Calculations on Hf4C2SbAs (#187) with r2SCAN meta-GGA yield a lattice parameter a of 3.420 Å, a unit cell dimension c of 13.08 Å, a ρ_calc of 11.72 g/cm^3, a mean distance to the closest neighbouring atom of 2.450 Å and a minimum interatomic distance of 2.310 Å.
With WC, we obtain for a neutral Si vacancy defect in orthorhombic TiNiSi (#62) (24-atom supercell) a DOS within ~0.4 eV of EF of 0.697 states/eV per atom.
With r²SCAN+D3(BJ)-ATM, we obtain for the (010) facet of Ag2Cu7Al3 (#44) (t_film = 5.5 Å) a DOS within ~0.2 eV of EF of 0.355 states/eV per atom.
Calculations on Ag incorporated on the Pd sublattice (site 2 of 3) in Pd5AuAl6 (#10) (on 1 of 20 sublattice sites) with PET-OMAD-S (machine-learned potential) yield a substitution energy of 1.7 eV.
Calculations on a neutral In vacancy defect in ordered CuIn0.5Al0.5O2 (#51) (32-atom supercell, referenced to the pure elements) with DFT (PBEsol) yield a formation energy E_f of 5.3 eV.
With rev-vdW-DF2, we obtain for TiMo2NbTe3Se5 (#6) a DOS within ~0.4 eV of EF of 0.648 states/eV per atom and an alloy formation enthalpy from the Pmm2 parent compounds TiMo2NbSe8 and TiMo2NbTe8 of 8.413 meV/atom.
With HSE06 hybrid DFT, we obtain for HfIr3 (Pm-3m) a DOS within ~0.4 eV of EF of 0.517 states/eV per atom.
With HSEsol, we obtain for CaZn (#166) a computed energy gap of 0.0 eV.
With DFT (PBEsol), we obtain for Fe substituting for Co (site 2 of 2) in MoCo6Al (P-6m2) (1 in 18) a DOS within ~0.4 eV of EF of 1.208 states/eV per atom, a spin polarization around the Fermi energy of -32.72 %, a total spin magnetic moment of the cell of 15.45 μB and a largest single-site spin moment (m_max) of 2.062 μB.
Calculations on Ru incorporated on the Mg sublattice in chalcopyrite magnesium silicon phosphide (on 1 of 10 sublattice sites) with r²SCAN+rVV10 (remark: doubtful: it includes the strain energy of another functional's geometry) yield a substitution energy of 2.4 eV.
Calculations on Mn substituting for Ti (site 1 of 3) in Ti5Si (Cmmm) (1 in 30) with DFT (PBEsol) yield a substitution energy of 0.4 eV.
Calculations on Ag4CuIn (#123) with DFT (PBEsol) yield a computed energy gap of 0.0 eV.
Calculations on the (001) facet of ZrFe4Si2 (#136) (t_film = 9.2 Å) with HSE06 hybrid DFT yield a computed energy gap of 0.0 eV.
With PBEsol+SOC, we obtain for the (100) facet of YFePdSi2 (#119) (t_film = 5.9 Å) (remark: doubtful) a work function Φ of 4.2 eV.
Calculations on IrAsTe (#31) with optB88-vdW yield a computed occupied-unoccupied gap of 0.000 eV.
With HSE06 hybrid DFT, we obtain for a neutral Pt vacancy (next to 4 Ir and 8 Pt) in Ir4Pt5 (I4/mmm) (27-atom cell, Ir-rich) (remark: doubtful: it includes the strain energy of another functional's geometry) a formation energy E_f of 1.2 eV.
With DFT-LDA, we obtain for F incorporated on the N sublattice in NbMoN2 (#194) (with 6.25% fluorine) (remark: doubtful: the cells may differ in a second way, such as a distortion that only some of them made, so their differences needn't come from the stated change) a DOS within ~0.4 eV of EF of 0.310 states/eV per atom.
With HSE06 hybrid DFT, we obtain for the (100) surface of YSc4N5 (I4/m) (10.8 Å film) a computed energy gap of 1.3 eV.
With r2SCAN meta-GGA, we obtain for Cu incorporated on the Cd sublattice in ordered Cd0.25Zn0.75Se (#8) (on 1 of 4 sublattice sites) (remark: doubtful: the moment doesn't fit the electron count, so bands are partly filled on this k-mesh) a total spin magnetic moment of the cell of 0.777 μB and a largest single-site spin moment (m_max) of 0.270 μB.
With r2SCAN meta-GGA, we obtain for Ti2CrCN2 (#107) (remark: not the ground state) a lattice parameter a of 3.001 Å and a unit cell dimension c of 12.64 Å.
Calculations on P incorporated on the Te sublattice in ZrInTe (#129) (on 1 of 8 sublattice sites) with r2SCAN meta-GGA yield a lattice parameter a of 4.003 Å, a unit cell dimension c of 9.008 Å and a ΔV_atom/V_atom of -1.131 %.
With DFT (PBEsol), we obtain for Hf incorporated on the Sc sublattice in NaScP2S6 (#43) (on 1 of 4 sublattice sites) a substitution energy of 1.8 eV.
With HSE06 hybrid DFT, we obtain for Al5InSb6 (#157) a formation energy from the elements of -0.3 eV per atom.
With optB88-vdW, we obtain for BaZnSe2 (#84) a V/N of 35 Å3/atom.